DFT results

Task: estimate the PBEsol result for the band of the antisymmetric N-C stretch of CH3 bonded to N (mixed with the rock of CH3 bonded to C; 2 modes per cell) at the reacting site after the step O-H* + Mo(NtBu)2(NMe2)2 → O-Mo(NtBu)2(NMe2)* + HNMe2 on low-cristobalite SiO2(101) (single-silanol coverage: 4.9 nm⁻²) (cell covering 1.6 square nanometres) (remark: not checked against measurements; the product may have lower forms; rough, from few k-points).
Answer: infrared band strength per cell, summed over the two in-plane axes 7.8 km/mol

Task: estimate the rev-vdW-DF2 result for the band of the skeletal bend at CH bonded to two C and two Ru (mixed with the skeletal bend at CH bonded to two C and Ru; Ru-C stretch of CH bonded to two C and Ru; one mode per cell) at the reacting site before the step C5H5* → C5H4* + H* (earlier: Cp is adsorbed alone) on adsorbate-free Ru(0001) (cell covering 1.0 square nanometres) (remark: not checked against measurements).
Answer: infrared band strength per cell for out-of-plane polarisation 0.0 km/mol

Q: What does rev-vdW-DF2 give for the band of the bend of OH bonded to Ga (one mode per cell) at the reacting site after the step O-Si(SiCl3)Cl2* + H2O → O-Si(SiCl3)Cl(OH)* + HCl (earlier: Si2Cl6 binds at O-H and loses Cl as HCl; SiCl3 = trichlorosilyl) on OH-terminated amorphous InGaZnO4 (6.9 OH nm⁻²) (cell covering 1.2 square nanometres) (remark: not checked against measurements; one small patch, and a learned potential made the glass; the product may have lower forms)?
A: The infrared band strength per cell for out-of-plane polarisation is 2.3 km/mol.

Q: What does PBEsol give for the band of the symmetric C-H stretch of CH3 bonded to Si (one mode per cell) at the reacting site after the step SiH3CH3(g) → SiH2CH3* + H* (at neighbouring atoms of two dimers in one row (bare Ge and bare Ge)) on bare Si(001) slab with the (2×1) reconstruction (cell covering 2.4 square nanometres) (remark: not checked against measurements; the product may have lower forms)?
A: The infrared band strength per cell for out-of-plane polarisation is 0.1 km/mol.

Task: estimate the rev-vdW-DF2 result for the band of the symmetric Rh-N stretch of N bonded to two C and two Rh (mixed with the motion of the slab's own bonds; one mode per cell) at the reacting site before the step NMe2* + H* → HNMe2 (earlier: HNMe2 dissociates at a bond to H) on adsorbate-free Rh(111) (cell covering 1.0 square nanometres) (remark: not checked against measurements).
Answer: infrared band strength per cell for out-of-plane polarisation 1.1 km/mol

Q: What does r²SCAN+rVV10 give for the band of the scissor of NH2 bonded to Si (mixed with the scissor of NH2 bonded to Hf and Si; one mode per cell) at the reacting site after the step N-H* + N-HfCl3* → (N)2HfCl2* + HCl (earlier: HfCl4 binds at N-H and loses Cl as HCl) on β-Si3N4(0001) with 6.0 NH2/nm² and 6.0 NH/nm² (cell covering 1.5 square nanometres) (remark: not checked against measurements; the product may have lower forms)?
A: The infrared band strength per cell for out-of-plane polarisation is 2.7 km/mol.

Q: What does PBEsol give for the band of the C-H stretch of CH3 bonded to Al and Mo (the higher in wavenumber of 2 such; one mode per cell) at the reacting site after the step AlMe3 → AlMe2* + Me* on bare Mo(110) (1.1 nm² cell) (remark: not checked against measurements; the product may have lower forms)?
A: The infrared band strength per cell for out-of-plane polarisation is 1.6 km/mol.

Q: What does rev-vdW-DF2 give for the band of the scissor of AsH2 bonded to Si (one mode per cell) at the reacting site after the step AsH3(g) → AsH2* + H* (at the two atoms of one dimer (bare Si and bare Si)) on bare Si0.25Ge0.75(001)-2×1 (cell covering 2.5 square nanometres) (remark: not checked against measurements; the product may have lower forms)?
A: The infrared band strength per cell for out-of-plane polarisation is 0.5 km/mol.

Q: What does PBEsol give for the band of the O-H stretch of weakly hydrogen-bonded OH bonded to two Al (the higher in wavenumber of 2 such; one mode per cell) at the reacting site after the step O-SiMe3* + Al2Me6 → O-Al2Me5* + SiMe4 (earlier: SiMe3(NMe2) binds at O-H and loses NMe2 as HNMe2) on hydroxylated α-Al2O3(0001), with 15.3 bridging OH per nm² (1.4 nm² cell) (remark: not checked against measurements; the product may have lower forms; rough, from few k-points)?
A: The infrared band strength per cell, summed over the two in-plane axes is 8.2 km/mol.

Task: estimate the rev-vdW-DF2 result for the band of the O-H stretch of OH bonded to Hf (one mode per cell) at the reacting site before the step O-H* + O-Hf(OH)3* → (O)2Hf(OH)2* + H2O (earlier: HfCl4 binds at O-H and loses Cl as HCl, then H2O replaces the grafted group's Cl with OH, releasing HCl (three times)) on hydroxyl-terminated monoclinic HfO2(-111) with 2.3 terminal and 2.3 bridged OH per nm² (cell covering 1.3 square nanometres) (remark: not checked against measurements).
Answer: infrared band strength per cell for out-of-plane polarisation 120 km/mol

Task: estimate the r²SCAN+rVV10 result for the band of the rock of CH3 bonded to N (the highest in wavenumber of 4 such; one mode per cell) at the reacting site after the step SiMe3(NMe2) → SiMe3* + NMe2* on adsorbate-free Al(111) (cell covering 1.1 square nanometres) (remark: not checked against measurements; the product may have lower forms).
Answer: infrared band strength per cell for out-of-plane polarisation 3.2 km/mol